Calculated properties

We ran r²SCAN+rVV10 on P63/mmc Mg(0001) on Fm-3m K2Te(111) (remark: this method failed a lab check: work of separation) and found that its interfacial work of separation is 0.237 J/m2.